First-principles data

Calculations on the point defect P_C in 4H-carborundum [P63mc, #186] (polytype 4H, cubic (k) C site, charge state +1, direction-averaged, carrier scattering of phonons omitted) with PBEsol (partly with r²SCAN force constants) + T-matrix and Boltzmann transport (remark: the same calculation in r2SCAN missed its lab check on dopants that give free carriers; the defect's scattering is probably a little low) yield a threshold defect concentration (lowering the lattice thermal conductivity at 300 K by 10%) of 1.2e+19 cm⁻³ and a threshold defect concentration (lowering the lattice thermal conductivity at 300 K by 50%) of 2.8e+20 cm⁻³.
Calculations on the etch step SF4(g) → 2 F (each on 1 Al) + SF2 (on 1 N) (SF4 breaking its S-F bond) on bare AlN(10-10) (0.93 nm² cell) with HSE06-D3(BJ)//r²SCAN+rVV10 yield a calculated gap of the thin slab with its surface states (before the step) of 3.89 eV, a highest occupied level of the slab (before the step, relative to vacuum) of -6.34 eV, a lowest unoccupied level of the slab (before the step, relative to vacuum) of -2.45 eV and a calculated gap of the thin slab with its surface states (with the products adsorbed) of 3.98 eV.
With r²SCAN + Boltzmann transport with a constant mean free path, we obtain for tetragonal Zn2CaSi2 [I4/mmm, #139] (r2SCAN-relaxed structure) (remark: this method missed its lab check; the bands' parts of the mean Hall coefficient nearly cancel, so unequal scattering could change even its sign) an apparent carrier density from the size of the mean Hall coefficient at 295 K of 2.57 ×10²² cm⁻³ and a Hall mobility at 295 K per nm of mean free path of 0.925 cm²/(V s).
With DFT (r2SCAN), we obtain for an O atom (bonded to 3 Ga; 2.53 Å from the defect) at interstitial H (charge +1; as a hydroxyl; nearest metals Ga at 2.6 Å, In at 2.6 Å, Zn at 2.6 Å, Zn at 2.9 Å and Ga at 3.2 Å) in am-InGaZnO4 (remark: such values missed their lab check; a learned potential made the glass; includes a lasting rearrangement of the glass) a quadrupole coupling C_Q of ¹⁷O of 6.15 MHz and a field-gradient asymmetry η of 0.14.